Computed values

rhombohedral ordered Cd0.25Zn0.75Te [R3m, No. 160], substitutional gallium impurity at the cadmium site (Ga_Cd), substituted fraction x = 1/4; optB88-vdW; calculated maximum gap around the Fermi energy: 0.604 eV; calculated energy gap between occupied and unoccupied states: 0.000 eV
trigonal CuCoRu [P-3m1, No. 164]; DFT (r2SCAN); magnetization M: 0.8 μB per atom